Computed values

[DFT-r2SCAN] Mn7Pd9 in I4/mmm, Mn_Pd–Pd_Mn double antisite, charge: 0: E_f (close antisite pair) = 0.13 eV
[DFT-r2SCAN] Zr5C4 in R-3m, C_Zr–Zr_C double antisite, charge: 0 (remark: ends as another defect, in which an exchanged atom lies far from the site that it was given): E_f (close antisite pair) = 11.95 eV
[DFT-r2SCAN] Y3BiO7 in P-1, Bi_Y–Y_Bi double antisite, charge: 0: E_f (close antisite pair) = 0.84 eV
[DFT-r2SCAN] Zn₄B₆O₁₃ in I4̄3m, B–Zn antisite pair, charge: 0 (remark: ends as another defect, in which an exchanged atom lies far from the site that it was given): E_f (close antisite pair) = 3.36 eV
[DFT-r2SCAN] Ba3Si6O9N4 in P3, Ba_Si–Si_Ba double antisite, charge: 0 (remark: ends as another defect, in which an exchanged atom lies far from the site that it was given): E_f (close antisite pair) = 7.16 eV
[DFT-r2SCAN] Gd2ReO5 in P4/n, Gd_Re–Re_Gd double antisite, charge: 0: E_f (close antisite pair) = 5.79 eV
[DFT-r2SCAN] CoPdP in P4/nmm, Co_Pd–Pd_Co double antisite, charge: 0: E_f (close antisite pair) = 1.75 eV
[DFT-r2SCAN] Mg2Ir5GaB2 in P4/mbm, Ga_Mg–Mg_Ga double antisite, charge: 0: E_f (close antisite pair) = 1.79 eV
[r2SCAN+rVV10] Ga4AlSb5 in R3m, Al and Ga on each other's sites, charge: 0: E_f (close antisite pair) = 0.01 eV
[r2SCAN+rVV10] ZrP2S7 in Fddd, P and S on each other's sites, charge: 0: E_f (close antisite pair) = 3.46 eV
[DFT-r2SCAN] Sr3In5 in Cmcm, In and Sr on each other's sites, charge: 0: E_f (close antisite pair) = 2.61 eV
[DFT-r2SCAN] 3R-CaSi2 in R-3m, Ca and Si on each other's sites, charge: 0 (remark: ends as another defect, in which an exchanged atom lies far from the site that it was given): E_f (close antisite pair) = 4.35 eV
[DFT-r2SCAN] Y3RuAl3Sn2 in P-62m, Al_Sn–Sn_Al double antisite, charge: 0: E_f (close antisite pair) = 0.79 eV
[r2SCAN+rVV10] rock-salt lead monotelluride in Fm-3m, Pb_Te–Te_Pb double antisite, charge: 0: E_f (close antisite pair) = 2.87 eV
[DFT-r2SCAN] Mo3S4 in P-1, Mo and S on each other's sites, charge: 0 (remark: ends as another defect, in which an exchanged atom lies far from the site that it was given): E_f (close antisite pair) = 4.12 eV
[DFT-r2SCAN] Ag2OF2 in C2/m, F and O on each other's sites, charge: 0: E_f (close antisite pair) = 2.40 eV